Computed values

When the (110) surface plane of tiemannite (HgSe) (8.7 Å film) is calculated with LDA, the electron affinity is 5.01 eV. When the (010) surface of In2GaAlAs3P (Cm) (4.1 Å film) is calculated with PBE0@PBE, the electron affinity is 3.06 eV. When a sheet of BP (P-6m2, hexagonal) (2 layers) is calculated with rev-vdW-DF2 (remark: doubtful), the electron affinity is 4.56 eV. When the (100) surface of HfZrO4 (Pmmn) (3.6 Å film) is calculated with PBEsol, the electron affinity is 2.51 eV.